Calculated properties

1. gas-phase dissociative ionization e⁻ + Mo(CO)2(PMe3) → Mo(CO)(PMe3) + CO⁺ + 2 e⁻: PBE0-D3(BJ)//ωB97X-D3(BJ) (remark: not checked against measurements) thermochemical threshold energy at 0 K 16.69 eV
2. gas-phase dissociative ionization e⁻ + AlMe(iBu) → AlMe⁺ + iBu + 2 e⁻: PBE0-D3(BJ)//ωB97X-D3(BJ) (remark: not checked against measurements) thermochemical threshold energy at 0 K 9.45 eV